Computed values

Ti2FeCu9 in P4/mmm by r2SCAN meta-GGA → density of states within about 0.4 eV of the Fermi level 0.876 states/eV per atom, spin polarisation near the Fermi level -0.11 %, largest spin moment on one atom 3.110 μB